Simulation summary

crystal	space group	theory	remark	mixing enthalpy with respect to R-3m Sr₂TeBr₂ and R-3m Ba₂TeBr₂ [meV/atom]
Sr₃BaTe₂Br₄	Pm	r2SCAN0	doubtful: it includes the strain energy of another functional's geometry	4.162
Ba3SrTe2Br4	Pm	LDA (VWN)	doubtful: it includes the strain energy of another functional's geometry	3.237